compound; symmetry; theory; formation energy [eV/atom]
chalcopyrite Ga0.5Al0.5As; -; r2SCAN+rVV10; -0.52
Co8Mn3Si5; Pm-3m, No. 221; r2SCAN meta-GGA; -0.48
VCa3N3; Cmcm, No. 63; r2SCAN meta-GGA; -1.26
SnPr2Si2S8; Cc, No. 9; r2SCAN meta-GGA; -1.39